{"compound": "BaSrBi4S12", "space_group": "C2/m", "method": "SG4", "remark": "doubtful: it includes the strain energy of another functional's geometry", "energy of mixing ΔE_mix (reference states: BaBi₂S₆ and SrBi₂S₆, both in space group P3̄1m) [meV/atom]": 2.632}